DFT results

* amorphous In-Zn mixed oxide with a molar In-to-Zn ratio of 1:3, O atom (bonded to 1 In and 3 Zn; 3.88 Å from the defect) at interstitial H (charge +1; as a hydroxyl; nearest metals Zn at 2.3 Å, In at 2.5 Å, In at 2.5 Å, In at 2.7 Å and In at 2.8 Å): LAK on r2SCAN geometries (remark: such values missed their lab check; a learned potential made the glass; the sign means little, as η is near 1) ¹⁷O QCC (C_Q) -2.04 MHz
* amorphous Ga-Zn mixed oxide with a molar Ga-to-Zn ratio of 2:1, O atom (bonded to 2 Ga and 2 Zn; 3.04 Å from the defect) at an O vacancy (charge 0; the missing O was bonded to 3 Ga; nearest metals Ga at 1.5 Å, Ga at 1.9 Å, Ga at 2.2 Å, Ga at 3.1 Å and Zn at 3.4 Å): LAK on r2SCAN geometries (remark: such values missed their lab check; a learned potential made the glass; includes a lasting rearrangement of the glass) ¹⁷O QCC (C_Q) 3.33 MHz
* amorphous indium gallium zinc oxide with an atomic ratio of In:Ga:Zn = 3:2:1, O atom (bonded to 3 In and 1 Ga at 2.06 to 2.26 Å), non-defective cell, melt-quench realization 4: HSE06 on r2SCAN geometries (remark: such values missed their lab check; a learned potential made the glass) ¹⁷O QCC (C_Q) -2.73 MHz
* amorphous In-Ga-Zn oxide (In:Ga:Zn = 5:1:3), O atom (bonded to 3 In and 1 Zn; 2.68 Å from the defect) at an O vacancy holding one H (charge -1; as H on metal; the missing O was bonded to 2 In, 1 Ga and 1 Zn; nearest metals Ga at 1.8 Å, In at 2.1 Å, In at 2.2 Å, Zn at 2.2 Å and In at 3.5 Å): HSE06 on r2SCAN geometries (remark: such values missed their lab check; a learned potential made the glass; it may ionize in a larger cell; metals trap two of the electrons, and in HSE06 such forms are almost never as stable as charge +1) ¹⁷O QCC (C_Q) -4.13 MHz
* amorphous In-Ga mixed oxide with a molar In-to-Ga ratio of 2:1, O atom (bonded to 2 In and 1 Ga; 2.76 Å from the defect) at interstitial H (charge +1; as a hydroxyl; nearest metals Ga at 2.2 Å, Ga at 2.5 Å, In at 2.7 Å, In at 2.8 Å and Ga at 2.8 Å): LAK on r2SCAN geometries (remark: such values missed their lab check; a learned potential made the glass) ¹⁷O QCC (C_Q) 4.16 MHz
* amorphous In-Ga-Zn oxide (In:Ga:Zn = 1:4:1), O atom (bonded to 2 Ga and 1 Zn; 2.56 Å from the defect) at interstitial H (charge -1; as H on metal; nearest metals Ga at 1.7 Å, Zn at 1.8 Å, Ga at 2.8 Å, Ga at 3.0 Å and Ga at 3.1 Å): LAK on r2SCAN geometries (remark: such values missed their lab check; a learned potential made the glass; usually not the lowest form at this charge; the sign means little, as η is near 1) ¹⁷O QCC (C_Q) 4.88 MHz
* amorphous indium gallium zinc oxide with an atomic ratio of In:Ga:Zn = 2:3:1, O atom (bonded to 1 In, 1 Ga and 1 Zn; 2.88 Å from the defect) at an O vacancy holding one H (charge -1; as H on metal; the missing O was bonded to 1 In, 2 Ga and 1 Zn; nearest metals Ga at 1.6 Å, Ga at 1.8 Å, Zn at 2.5 Å, In at 2.8 Å and Ga at 3.3 Å): LAK on r2SCAN geometries (remark: such values missed their lab check; a learned potential made the glass; metals trap two of the electrons, and in HSE06 such forms are almost never as stable as charge +1) ¹⁷O QCC (C_Q) -4.90 MHz
* amorphous Ga-Zn mixed oxide with a molar Ga-to-Zn ratio of 1:2, O atom (bonded to 4 Zn; 3.33 Å from the defect) at an O vacancy (charge 0; the missing O was bonded to 1 Ga and 3 Zn; nearest metals Ga at 1.4 Å, Zn at 1.6 Å, Zn at 2.2 Å, Zn at 2.3 Å and Zn at 3.2 Å): DFT (r2SCAN) (remark: such values missed their lab check; a learned potential made the glass; the sign means little, as η is near 1) ¹⁷O QCC (C_Q) -1.94 MHz, EFG tensor asymmetry 0.92
* amorphous In-Zn mixed oxide with a molar In-to-Zn ratio of 1:2, O atom (bonded to 3 In and 1 Zn; 3.06 Å from the defect) at an O vacancy holding two H (charge +2; as one H on metal and a hydroxyl; the missing O was bonded to 2 In and 2 Zn; nearest metals In at 2.1 Å, Zn at 2.1 Å, Zn at 2.4 Å, In at 2.8 Å and Zn at 3.0 Å): HSE06 on r2SCAN geometries (remark: such values missed their lab check; a learned potential made the glass) ¹⁷O QCC (C_Q) -2.21 MHz
* amorphous indium gallium zinc oxide with an atomic ratio of In:Ga:Zn = 2:1:3, O atom (bonded to 2 In and 2 Zn at 2.00 to 2.14 Å), non-defective cell, melt-quench realization 7: HSE06 on r2SCAN geometries (remark: such values missed their lab check; a learned potential made the glass; the sign means little, as η is near 1) ¹⁷O QCC (C_Q) 3.08 MHz
* amorphous indium gallium zinc oxide with an atomic ratio of In:Ga:Zn = 4:1:1, O atom (bonded to 4 In; 3.12 Å from the defect) at an O vacancy with one H 3.5 Å away (charge -1; as H on metal; the missing O was bonded to 2 In and 1 Ga; the metals nearest to the vacant site are In at 1.7 Å, In at 1.8 Å, In at 2.1 Å, In at 3.0 Å and In at 3.6 Å): HSE06 on r2SCAN geometries (remark: such values missed their lab check; a learned potential made the glass; it may ionize in a larger cell; metals trap two of the electrons, and in HSE06 such forms are almost never as stable as charge +1) ¹⁷O QCC (C_Q) -3.12 MHz
* amorphous indium gallium zinc oxide with an atomic ratio of In:Ga:Zn = 5:1:6, O atom (bonded to 2 In and 1 Zn; 3.20 Å from the defect) at interstitial H (charge -1; as a hydroxyl; nearest metals Zn at 2.4 Å, In at 2.4 Å, Zn at 2.4 Å, In at 2.5 Å and Zn at 2.9 Å): LAK on r2SCAN geometries (remark: such values missed their lab check; a learned potential made the glass; the structure isn't a minimum in HSE06; it may ionize in a larger cell; metals trap two of the electrons, and in HSE06 such forms are almost never as stable as charge +1) ¹⁷O QCC (C_Q) 4.18 MHz
* amorphous Ga-Zn oxide (Ga:Zn = 1:5), O atom (neighbours Ga at 1.82 Å (which has 4 O), Zn at 1.93 Å (4 O), Zn at 1.96 Å (3 O); 2.5 Å from the defect) at an O vacancy (charge 0; the missing O was bonded to 1 Ga and 3 Zn; nearest metals Zn at 1.5 Å, Zn at 1.6 Å, Zn at 1.6 Å, Ga at 2.6 Å and Zn at 3.2 Å): DFT (r2SCAN) (remark: such values missed their lab check; a learned potential made the glass) ¹⁷O QCC (C_Q) -4.39 MHz, EFG tensor asymmetry 0.74
* amorphous In-Ga oxide (In:Ga = 1:5), O atom (bonded to 1 In and 2 Ga; 3.00 Å from the defect) at an O vacancy (charge +2; the missing O was bonded to 1 In and 2 Ga; nearest metals Ga at 2.2 Å, In at 2.3 Å, Ga at 2.7 Å, Ga at 2.9 Å and Ga at 3.3 Å): HSE06 on r2SCAN geometries (remark: such values missed their lab check; a learned potential made the glass) ¹⁷O QCC (C_Q) 6.12 MHz
* amorphous In-Zn mixed oxide with a molar In-to-Zn ratio of 1:5, O atom (bonded to 4 Zn at 1.96 to 2.09 Å), non-defective cell, melt-quench realization 6: DFT (r2SCAN) (remark: such values missed their lab check; a learned potential made the glass) ¹⁷O QCC (C_Q) 2.33 MHz, EFG tensor asymmetry 0.53
* InGaZnO4 in a low-density amorphous state at 5.24 g/cm³, O atom (bonded to 3 In; 3.97 Å from the defect) at an O vacancy with one H 2.5 Å away (charge -1; as H on metal; the missing O was bonded to 1 In and 2 Zn; the metals nearest to the vacant site are Zn at 1.2 Å, In at 1.9 Å, Zn at 2.8 Å, Ga at 3.1 Å and Ga at 3.4 Å): LAK on r2SCAN geometries (remark: such values missed their lab check; a learned potential made the glass; metals trap two of the electrons, and in HSE06 such forms are almost never as stable as charge +1) ¹⁷O QCC (C_Q) 3.89 MHz
* amorphous In-Ga mixed oxide with a molar In-to-Ga ratio of 1:2, O atom (bonded to 1 In and 2 Ga; 3.84 Å from the defect) at an O vacancy holding one H (charge +1; as H on metal; the missing O was bonded to 1 In and 2 Ga; nearest metals Ga at 1.8 Å, Ga at 1.9 Å, In at 2.1 Å, Ga at 3.0 Å and Ga at 3.3 Å): LAK on r2SCAN geometries (remark: such values missed their lab check; a learned potential made the glass) ¹⁷O QCC (C_Q) 5.00 MHz
* amorphous Ga2O3, O atom (bonded to 3 Ga; 3.10 Å from the defect) at an O vacancy (charge 0; the missing O was bonded to 3 Ga; nearest metals Ga at 1.6 Å, Ga at 1.8 Å, Ga at 2.1 Å, Ga at 3.1 Å and Ga at 3.3 Å): DFT (r2SCAN) (remark: such values missed their lab check; a learned potential made the glass) ¹⁷O QCC (C_Q) 4.37 MHz, EFG tensor asymmetry 0.48
* amorphous Ga-Zn mixed oxide with a molar Ga-to-Zn ratio of 1:1, O atom (bonded to 2 Ga and 2 Zn at 1.86 to 2.21 Å), non-defective cell, melt-quench realization 5: HSE06 on r2SCAN geometries (remark: such values missed their lab check; a learned potential made the glass) ¹⁷O QCC (C_Q) 2.79 MHz
* amorphous Ga-Zn oxide (Ga:Zn = 5:1), O atom (bonded to 3 Ga at 1.88 to 1.89 Å) (the higher in coupling of 2 such), defect-free, quenched sample 6: DFT (r2SCAN) (remark: such values missed their lab check; a learned potential made the glass) ¹⁷O QCC (C_Q) 5.83 MHz, EFG tensor asymmetry 0.44
* amorphous In-Ga mixed oxide with a molar In-to-Ga ratio of 1:1, O atom (bonded to 2 In and 2 Ga; 2.96 Å from the defect) at interstitial H (charge -1; as H on metal; nearest metals In at 1.8 Å, In at 2.2 Å, In at 2.5 Å, Ga at 3.0 Å and Ga at 3.2 Å): LAK on r2SCAN geometries (remark: such values missed their lab check; a learned potential made the glass; usually not the lowest form at this charge) ¹⁷O QCC (C_Q) 2.79 MHz
* amorphous indium gallium zinc oxide with an atomic ratio of In:Ga:Zn = 1:1:2, O atom (bonded to 1 In and 2 Zn; 3.88 Å from the defect) at an O vacancy with one H 3.4 Å away (charge -1; as H on metal; the missing O was bonded to 1 Ga and 3 Zn; the metals nearest to the vacant site are Zn at 1.5 Å, Ga at 1.6 Å, Zn at 2.8 Å, Zn at 3.3 Å and Zn at 3.4 Å): HSE06 on r2SCAN geometries (remark: such values missed their lab check; a learned potential made the glass; metals trap two of the electrons, and in HSE06 such forms are almost never as stable as charge +1) ¹⁷O QCC (C_Q) 5.95 MHz
* amorphous indium gallium zinc oxide with an atomic ratio of In:Ga:Zn = 3:1:1, O atom (bonded to 1 In and 2 Zn at 1.96 to 2.01 Å), non-defective cell, melt-quench realization 7: DFT (r2SCAN) (remark: such values missed their lab check; a learned potential made the glass) ¹⁷O QCC (C_Q) 5.49 MHz, EFG tensor asymmetry 0.28
* amorphous In-Zn oxide (In:Zn = 2:1), O atom (bonded to 2 In and 2 Zn; 2.89 Å from the defect) at an O vacancy holding one H (charge -1; as H on metal; the missing O was bonded to 2 In and 1 Zn; nearest metals In at 1.4 Å, In at 2.0 Å, Zn at 3.1 Å, Zn at 3.2 Å and In at 3.7 Å): LAK on r2SCAN geometries (remark: such values missed their lab check; a learned potential made the glass; metals trap two of the electrons, and in HSE06 such forms are almost never as stable as charge +1; includes a lasting rearrangement of the glass) ¹⁷O QCC (C_Q) 2.21 MHz